Relaxed structures from a DFT study of the etch step (*Ge)(*GeH)GeBr2 → the surface without it + GeBr2(g) (GeBr2 leaving; once the site has reacted with 1 HBr) on Ge(110), with one H on each top Ge atom

They can include metastable forms, forms that only their symmetry keeps from distorting, and reference structures, such as a clean host or a free molecule. Many lattices were held, and may come from another functional. Learned potentials proposed many of the starting structures, and made any amorphous part.

A slab (2 Br, 60 Ge and 24 H atoms), relaxed in r2SCAN+rVV10 with the first 24 atoms held:
86
Lattice="11.9997 0 0 0 11.3135 0 0 0 25" pbc="T T F"
H 2 0.518 6
H 6 0.518 6
H 10 0.518 6
H 0 3.724 6
H 4 3.724 6
H 8 3.724 6
H 2 6.175 6
H 6 6.175 6
H 10 6.175 6
H 0 9.381 6
H 4 9.381 6
H 8 9.381 6
Ge 2 1.414 7.253
Ge 6 1.414 7.253
Ge 10 1.414 7.253
Ge 0 2.828 7.253
Ge 4 2.828 7.253
Ge 8 2.828 7.253
Ge 2 7.071 7.253
Ge 6 7.071 7.253
Ge 10 7.071 7.253
Ge 0 8.485 7.253
Ge 4 8.485 7.253
Ge 8 8.485 7.253
Ge 2.008 0.003 9.225
Ge 7.987 4.226 9.234
Ge 11.993 4.243 9.226
Ge 2.002 5.645 9.23
Ge 5.999 5.657 9.236
Ge 9.985 5.661 9.237
Ge 0.015 9.912 9.224
Ge 4.005 9.91 9.235
Ge 7.988 9.911 9.24
Ge 10.001 11.3 9.227
Ge 5.999 0.017 9.29
Ge 4.008 4.227 9.255
Ge 2.002 1.381 11.236
Ge 9.997 1.379 11.228
Ge 8.007 2.801 11.223
Ge 11.995 2.796 11.19
Ge 2.008 7.066 11.212
Ge 5.987 7.08 11.224
Ge 10.003 7.159 11.172
Ge 0.022 8.517 11.22
Ge 3.987 8.488 11.215
Ge 4.001 2.795 11.259
Ge 7.974 8.528 11.254
Ge 5.991 1.376 11.384
Ge 0.005 4.298 13.091
Ge 8.108 4.355 13.082
Ge 10.066 5.763 13.128
Ge 2.035 5.617 13.177
Ge 6.038 5.624 13.179
Ge 1.98 11.298 13.249
Ge 9.993 0.006 13.259
Ge 4.048 4.191 13.257
Ge 3.923 9.782 13.289
Ge 7.998 9.878 13.328
Ge 11.985 9.883 13.252
Ge 5.917 11.18 13.424
H 6.913 2.11 14.661
Ge 8.152 2.983 15.04
Ge -0.001 2.966 15.076
Ge 1.889 1.488 15.166
Ge 10.075 1.524 15.169
Ge 1.961 6.951 15.191
Ge 6.033 6.966 15.187
Ge 10.034 7.041 15.194
Ge 3.984 8.257 15.208
Ge 0.026 8.429 15.218
Ge 3.926 2.836 15.321
Ge 8.013 8.378 15.255
Ge 5.488 0.964 15.721
H 7.805 3.766 16.316
H 0.022 3.858 16.341
H 1.581 0.634 16.404
H 1.906 6.016 16.422
H 6.042 6.026 16.418
H 10.055 6.046 16.38
H 10.152 0.707 16.471
H 3.989 9.068 16.505
H 8.006 9.237 16.536
H 0.06 9.32 16.482
H 3.845 3.757 16.552
Br 7.297 0.801 17.249
Br 4.069 0.025 17.443

A slab (2 Br, 60 Ge and 24 H atoms), relaxed in r2SCAN+rVV10 with the first 24 atoms held:
86
Lattice="11.9997 0 0 0 11.3135 0 0 0 25" pbc="T T F"
H 2 0.518 6
H 6 0.518 6
H 10 0.518 6
H 0 3.724 6
H 4 3.724 6
H 8 3.724 6
H 2 6.175 6
H 6 6.175 6
H 10 6.175 6
H 0 9.381 6
H 4 9.381 6
H 8 9.381 6
Ge 2 1.414 7.253
Ge 6 1.414 7.253
Ge 10 1.414 7.253
Ge 0 2.828 7.253
Ge 4 2.828 7.253
Ge 8 2.828 7.253
Ge 2 7.071 7.253
Ge 6 7.071 7.253
Ge 10 7.071 7.253
Ge 0 8.485 7.253
Ge 4 8.485 7.253
Ge 8 8.485 7.253
Ge 1.994 -0.001 9.239
Ge 0.01 4.247 9.247
Ge 7.999 4.261 9.21
Ge 5.986 5.663 9.244
Ge 10.004 5.659 9.235
Ge 0 9.886 9.244
Ge 8.002 9.89 9.242
Ge 5.993 11.282 9.214
Ge 10.003 11.305 9.232
Ge 3.997 4.233 9.258
Ge 2.016 5.675 9.255
Ge 3.984 9.89 9.253
Ge 2 1.398 11.239
Ge 6.005 1.43 11.174
Ge 9.997 1.401 11.225
Ge 0 2.818 11.236
Ge 8.007 2.837 11.174
Ge 7.977 8.455 11.226
Ge 11.998 8.466 11.241
Ge 3.992 2.826 11.277
Ge 9.992 7.044 11.252
Ge 2.006 7.063 11.285
Ge 5.966 7.055 11.264
Ge 4.011 8.533 11.296
Ge 6.102 11.282 13.123
Ge 7.936 4.22 13.181
Ge 11.971 4.202 13.246
Ge 9.978 5.604 13.237
Ge 0.026 9.869 13.233
Ge 10.03 11.27 13.203
Ge 1.98 0.033 13.265
Ge 1.999 5.602 13.263
Ge 5.937 5.633 13.258
Ge 8.057 9.838 13.254
Ge 3.983 4.145 13.352
Ge 4.002 9.966 13.36
H 6.719 1.363 14.195
Ge 7.772 2.512 14.901
Ge 9.872 1.346 15.189
Ge 1.902 1.443 15.245
Ge 11.863 2.767 15.216
Ge 9.99 7.034 15.205
Ge 1.982 7.063 15.215
Ge 5.982 7.055 15.246
Ge 7.997 8.418 15.24
Ge 11.981 8.439 15.205
Ge 3.983 8.452 15.28
Ge 3.813 2.959 15.547
H 7.037 2.974 16.166
H 2.998 4.107 16.224
H 1.816 0.444 16.43
H 9.83 0.445 16.442
H 11.825 3.678 16.465
H 5.993 6.129 16.486
H 10.002 6.128 16.46
H 1.965 6.205 16.5
H 8.066 9.324 16.485
H 11.955 9.345 16.459
H 3.93 9.296 16.568
Br 6.127 0.084 16.861
Ge 4.636 1.846 17.718
Br 6.252 3.454 18.519

A slab (2 Br, 60 Ge and 24 H atoms), relaxed in r2SCAN+rVV10 with the first 24 atoms held:
86
Lattice="11.9997 0 0 0 11.3135 0 0 0 25" pbc="T T F"
H 2 0.518 6
H 6 0.518 6
H 10 0.518 6
H 0 3.724 6
H 4 3.724 6
H 8 3.724 6
H 2 6.175 6
H 6 6.175 6
H 10 6.175 6
H 0 9.381 6
H 4 9.381 6
H 8 9.381 6
Ge 2 1.414 7.253
Ge 6 1.414 7.253
Ge 10 1.414 7.253
Ge 0 2.828 7.253
Ge 4 2.828 7.253
Ge 8 2.828 7.253
Ge 2 7.071 7.253
Ge 6 7.071 7.253
Ge 10 7.071 7.253
Ge 0 8.485 7.253
Ge 4 8.485 7.253
Ge 8 8.485 7.253
Ge 7.996 4.231 9.248
Ge 3.994 4.271 9.203
Ge 11.982 4.253 9.246
Ge 1.989 5.662 9.237
Ge 6.013 5.665 9.244
Ge 0.009 9.882 9.245
Ge 4.004 9.892 9.236
Ge 2.001 11.304 9.225
Ge 6.01 11.297 9.229
Ge 10.008 11.306 9.244
Ge 9.969 5.678 9.257
Ge 8.007 9.892 9.258
Ge 2.001 1.398 11.212
Ge 5.98 1.409 11.211
Ge 10.002 1.4 11.246
Ge 0.003 2.818 11.229
Ge 4.001 2.835 11.153
Ge 7.999 2.813 11.249
Ge 0.001 8.442 11.232
Ge 4.019 8.459 11.22
Ge 2.028 7.026 11.265
Ge 6.022 7.059 11.261
Ge 9.966 7.097 11.27
Ge 7.955 8.581 11.339
Ge 4.126 4.14 13.215
Ge 0.064 4.215 13.233
Ge 10.05 5.649 13.242
Ge 11.929 9.835 13.221
Ge 3.954 9.859 13.211
Ge 1.926 11.214 13.152
Ge 9.989 0.024 13.274
Ge 5.76 0.201 13.335
Ge 8.07 4.215 13.255
Ge 2.085 5.569 13.26
Ge 6.068 5.633 13.261
Ge 7.877 10.073 13.392
Ge 4.447 2.104 14.625
Ge 2.181 1.288 15.113
Ge 10.224 1.439 15.249
Ge 0.249 2.784 15.202
Ge 2.018 7.03 15.207
Ge 5.999 7.07 15.236
Ge 9.984 7.09 15.211
Ge 0.013 8.425 15.207
Ge 3.988 8.446 15.203
Ge 8.335 2.959 15.328
Ge 7.979 8.493 15.264
H 7.108 2.096 15.642
H 5.043 2.541 16.049
H 2.174 0.378 16.367
H 10.181 0.525 16.496
H 0.296 3.674 16.468
H 8.534 3.986 16.456
H 2.022 6.149 16.481
H 5.993 6.154 16.484
H 9.958 6.201 16.478
H 0.054 9.344 16.453
H 3.958 9.35 16.453
H 8.017 9.289 16.589
Br 5.986 0.06 17.561
Ge 4.614 2 17.891
Br 6.23 3.568 18.644
